Calculated properties

HSE06 hybrid DFT gives C adatom over second-layer C, dangling bond backed by three Si, near the SiO2 interface on polar 4H-SiC (0.5 Å into the amorphous SiO2 from interface 1, the Si face, (0001), of 4H-SiC against SiO2, total charge +1, reaction: among the atoms of C-H + H in a bond of the channel, a step that breaks C-H, Si-C and Si-H and forms C-Si and C-H) (remark: one path at one site in one model; a more direct path may be much lower; this method missed its lab check) an E_TS relative to neutral dangling bond + H2(g) + hole at 4H-SiC VBM of -1.03 eV.